Computed values

| Compound | Space group | experimental value | Method | Remark | Top optical phonon [cm-1] |
|---|---|---|---|---|---|
| Cu3PS4 | Pmn21 | highest zone-centre phonon = 539 cm⁻¹ (298 K, A' mode, IR and Raman) | r2SCAN | without LO-TO splitting | 497 |
| monoclinic MnKHP3O10 | C2/c | - | r2SCAN+U | has imaginary modes; without LO-TO splitting | 1443 |
| Eu2PdSi3 | P6/mmm | - | r2SCAN | without LO-TO splitting | 430 |
| triclinic V4CrNiO12 | P1 | - | r2SCAN+U | without LO-TO splitting | 961 |
| trigonal MgBr2 (magnesium bromide) | P-3m1 | - | r2SCAN+rVV10 | without LO-TO splitting | 304 |
| rhombohedral MnW3P6O24 | R3 | - | r2SCAN+U | has imaginary modes; without LO-TO splitting | 1271 |
| Sm3MnAlS7 | P63 | - | r2SCAN | without LO-TO splitting | 479 |
| CuMnPdO4 | Imma | - | PBEsol+U | without LO-TO splitting | 578 |
| cubic Cr4InAuS8 | F-43m | - | r2SCAN | without LO-TO splitting | 390 |
| NaMnAs | P4/nmm | - | r2SCAN | without LO-TO splitting | 248 |
| tetragonal ZnMg14CuO16 | P4/mmm | - | r2SCAN | without LO-TO splitting | 626 |
| Ba3MgRhO6 | R-3c | - | r2SCAN | without LO-TO splitting | 600 |
| CsNiI3 | P63/mmc | - | r2SCAN+U+rVV10 | without LO-TO splitting | 176 |
| Ti3Zn3C | Fd-3m | - | r2SCAN | without LO-TO splitting | 585 |
| tetragonal Cu2BaAs2 | I4/mmm | - | r2SCAN | without LO-TO splitting | 195 |
| rhombohedral Sr6YCrB6O18 | R-3 | - | r2SCAN+U | without LO-TO splitting | 1317 |